Calculated properties

At the r2SCAN+rVV10 level, the reaction Hf(SCH3)4* → Hf vacancy + Hf(SCH3)4(g) at a top Hf atom (originally bonded to 6 F; already out on the surface, 6.3 Å from its lattice site) on fluorinated monoclinic HfO2(-111), with 18.3 F per nm² (in a rebuilt form of the surface, 1.31 nm² cell) (remark: not checked against measurements; includes a rearrangement of the surface; the surface has many rebuilt forms, and lower ones may exist; the surface is metastable, as it has a lower form) shows an energy cost of releasing the etch product from the surface into the gas phase of 3.75 eV.